Calculated properties

Formula, Space group, Case, Theory, Net spin on all the Ru atoms [electrons], Net spin on all the Si atoms [electrons]
diamond cubic Si, Fd-3m, "interstitial Ru, charge 0, spin 1, about Td symmetry", r2SCAN on HSE06 geometries, 0.98, 1.02